DFT results

Within r2SCAN+rVV10, the (100) surface of WGe2 [I4/mmm] (8.4 Å film) (remark: doubtful: it includes the strain energy of another functional's geometry) is found to have a surface energy of 2.30 J/m².
Within DFT (PBE), the (11-20) surface of NaNbO3 [R3c] (5.5 Å film) (remark: doubtful: it includes the strain energy of another functional's geometry) is found to have a surface energy of 0.68 J/m².
The (110) surface of NbP [I41md] (8.2 Å film) was studied in PET-OMat-S (machine-learned potential), where its surface energy equals 2.14 J/m².
Within PBE+D3, the (100) surface plane of Ga3N2As [I-4m2] (5.3 Å thin film) (remark: doubtful: it includes the strain energy of another functional's geometry) is found to have a surface energy of 1.11 J/m².
The (010) surface plane of CrWB2 [Amm2] (4.5 Å thin film) was studied in DFT-LDA (remark: doubtful), where its surface energy equals 4.46 J/m².
Within DFT (PBE), the (110) surface plane of Pb5SeTe4 [I4/mmm] (9.6 Å thin film) (remark: doubtful: it includes the strain energy of another functional's geometry) is found to have a surface energy of 0.16 J/m².
Within MACE-MPA-0 (machine-learned potential), the (010) surface plane of VCo2NiSi2 [P21/m] (5.3 Å thin film) is found to have a surface energy of 2.35 J/m².
The (100) surface plane of Nb3B2 [P4/mbm] (9.2 Å thin film) was studied in MACE-MPA-0 (machine-learned potential), where its surface energy equals 2.65 J/m².
The (11-20) surface plane of wurtzite InP (6.3 Å thin film) was studied in DFT (r2SCAN), where its surface energy equals 0.70 J/m². Experimentally, InP (F-43m) has a surface energy of 0.86 J/m² (single crystal, (110) face, indentation bend fracture).
Within SevenNet-l3i5 (machine-learned potential), the (100) surface plane of Sr2TiNbO6 [I4/m] (11.3 Å thin film) is found to have a surface energy of 0.99 J/m².
The (110) surface plane of NiCu3 [Pmmm] (8.3 Å thin film) was studied in EAM (force field), where its surface energy equals 2.19 J/m².
Within DFT (PBEsol), the (11-20) surface of PtAu [R-3m] (7.0 Å film) is found to have a surface energy of 1.80 J/m².